Computed values

crystal, space group, method, cell volume per atom [Å³/atom]
IrNbO16Ti6, C2/m, DFT (r2SCAN), 10.6
Hg3O12Ta4, R3, DFT (r2SCAN), 15.8
half-Heusler HfIrSb, F-43m, r²SCAN+rVV10, 20.6
dimanganese nitride (Mn2N), P4_2/mnm, DFT (r2SCAN), 11.4
Be2PdSSe2, P-4m2, DFT (r2SCAN), 17.7
AgScO2, P63/mmc, DFT (r2SCAN), 13.8
MgGe2B12, Imma, r²SCAN+rVV10, 9.6
Ca6LaN2, P-3m1, vdW-DF-cx, 29.4
S2TeY2, Immm, DFT (r2SCAN), 30.3
Cs2Ge4HgTe8, I-42m, r²SCAN+rVV10, 41.9
PbPtTi6, Pm-3, DFT-PBEsol, 16.5
Rb4NbInP4, I222, DFT (r2SCAN), 32.7